First-principles data

SnCdSeTe in R3m, neutral Sn-on-Te antisite, 28-atom cell
functional: DFT-PBE
average outward movement of the atoms coordinating the defect site: -0.054 Å
largest displacement of a host atom: 0.350 Å

As<sub>2</sub>Sb<sub>2</sub>Se<sub>3</sub>Te<sub>3</sub> in Cm, monoclinic, neutral As-on-Sb antisite (site 1 of 2), 30-atom cell
functional: PBE+D3(BJ)
average outward movement of the atoms coordinating the defect site: -0.095 Å
largest displacement of a host atom: 0.119 Å

scandium ruthenium iron oxide (ScRuFe<sub>2</sub>O<sub>6</sub>) in R3, rhombohedral, neutral vacant Fe site (3-fold site), 40-atom cell
functional: DFT-PBE
remark: doubtful
average outward movement of the atoms coordinating the defect site: 0.219 Å
largest displacement of a host atom: 0.232 Å

tin platinum sulfide (Sn<sub>2</sub>PtS<sub>6</sub>) in P-3m1, trigonal, neutral vacant Pt site, 36-atom cell
functional: PBE+D3(BJ)
average outward movement of the atoms coordinating the defect site: -0.152 Å
largest displacement of a host atom: 0.821 Å

scandium zirconium gallium germanide (ScZrGa<sub>2</sub>Ge<sub>2</sub>) in Amm2, orthorhombic, neutral vacant Ga site (site 1 of 2), 36-atom cell
functional: DFT-r2SCAN
average outward movement of the atoms coordinating the defect site: -0.052 Å
largest displacement of a host atom: 0.137 Å

Ga3PO7 in R3m, neutral Ga vacancy, 33-atom cell
functional: DFT-PBE
average outward movement of the atoms coordinating the defect site: 0.057 Å
largest displacement of a host atom: 0.246 Å

tantalum selenide (Ta<sub>2</sub>Se) in P4/nmm, tetragonal, neutral vacant Se site, 24-atom cell
functional: r2SCAN+D3(BJ)
average outward movement of the atoms coordinating the defect site: -0.036 Å
largest displacement of a host atom: 0.078 Å

tungsten molybdenum selenide (WMoSe<sub>4</sub>) in P-6m2, hexagonal, neutral Se-on-Mo antisite, under -1.2% of biaxial strain in the (0001) plane, 24-atom cell
functional: PBE+D3(BJ)
average outward movement of the atoms coordinating the defect site: 0.184 Å
largest displacement of a host atom: 0.465 Å